DFT results

With DFT (r2SCAN), we obtain for Ag$_{3}$Rb$_{2}$KO$_{6}$ [P2/m] a calculated band-gap energy of 0.99 eV. Calculations on C$_{3}$H$_{9}$Br$_{2}$ISe [C2/c] with PBEsol0 yield a calculated band-gap energy of 4.07 eV. With hybrid DFT (HSE06), we obtain for Ge$_{3}$Si$_{4}$C$_{3}$ [Cm] ((100)-plane biaxial strain: +1%) a calculated band-gap energy of 0.00 eV. Experimentally, unstrained CrSi2 (P6222) has a band gap of 0.34 eV (300 K, bulk sample). With r2SCAN50, we obtain for C40 chromium disilicide [P6$_{2}$22] (-1% strain applied along the [11$\bar{2}$0] axis) a calculated band-gap energy of 4.08 eV. Calculations on VNbO$_{5}$ [P4/nmm] (-1% strain applied along the [001] axis) with hybrid DFT (HSE06) yield a calculated band-gap energy of 3.04 eV. Measurements on SiO2 (quartz, P3121) find a band gap of 9.0 eV (approximate). With DD-PBE0, we obtain for SiO$_{2}$ (silicon(IV) oxide) [I4$_{1}$/amd] a calculated band-gap energy of 10.09 eV. Calculations on ordered Zr$_{1.5}$Ti$_{0.5}$CSn [P3m1] (+1.2% strain applied along the [11$\bar{2}$0] axis) with r2SCAN+SOC yield a calculated band-gap energy of 0.00 eV. Calculations on SnMgPSb [I2$_{1}$2$_{1}$2$_{1}$] with r2SCANh yield a calculated band-gap energy of 1.25 eV. Calculations on HgF (dimercury difluoride) [I4/mmm] with GW (G0W0@r2SCAN) yield a calculated band-gap energy of 3.60 eV. Calculations on BaIrPb [P4/nmm] (at 8 GPa) with hybrid DFT (HSE06) yield a calculated band-gap energy of 0.00 eV. Calculations on InSbSe$_{2}$ [R3m] (constrained to the InSbS$_{2}$ lattice) with HSEsol yield a calculated band-gap energy of 0.00 eV. Calculations on PoSe$_{3}$ [Im$\bar{3}$m] ((001)-plane biaxial strain: +2.25%) with hybrid DFT (HSE06) yield a calculated band-gap energy of 0.00 eV.